Simulation summary

[hybrid DFT (HSE06)] tetragonal LiYO2: E_form = -3.02 eV/atom